Simulation summary

* silicon carbodiimide nitride (Si2CN4) [Aea2], Ge_C defect: DD-RSH-CAM (remark: this charge state isn't settled) distance from the Ge atom to its nearest neighbour, N (charge -1) 1.70 Å, displacement of the Ge atom from the lattice site (charge -1) 0.61 Å, distance from the Ge atom to its nearest neighbour, N (charge -2) 1.77 Å, displacement of the Ge atom from the lattice site (charge -2) 1.32 Å, distance from the Ge atom to its nearest neighbour, N (charge -4) 1.77 Å, displacement of the Ge atom from the lattice site (charge -4) 1.36 Å
* alpha-trisilicon tetranitride, Ge_Si defect, 6c site, 4-fold coordinated by nitrogen, average site–N distance 1.74 Å: DFT-r2SCAN distance from the Ge atom to its nearest neighbour, N (charge -2) 1.99 Å, displacement of the Ge atom from the lattice site (charge -2) 1.61 Å